HSE06 run on trigonal Mg2CaK3F9 [#164] finished: calculated direct band gap = 9.25 eV, calculated band gap with SOC = 9.14 eV
r2SCAN run on AgCrHfSe4 [Imma] finished: ΔEf = -1.0 eV atom⁻¹
r2SCAN run on tetragonal ZnCoSr2N [#123] finished: bulk modulus B = 59 GPa
r2SCAN run on Y6IrSe3S2 [C2/m] finished: ΔEf = -1.9 eV atom⁻¹
r2SCAN+rVV10 run on tetragonal TiBa4Sb4 [#137] finished: bulk modulus B = 34 GPa
r2SCAN run on orthorhombic Sn2RhSc8 [#71] finished: resistivity–mean free path product along the worst axis = 38.0 ×10⁻¹⁶ Ω m², spin polarization of the current = -11 %
r2SCAN run on Ca2NiIrN2 [P42/mnm] finished: width of the energy range where the principal components of Re ε differ in sign = 0.22 eV, average interband contribution to Im(ε) in the 800–2500 nm range = 15
HSE06 run on MgTi2O4 [P1] finished: calculated Eg = 1.5 eV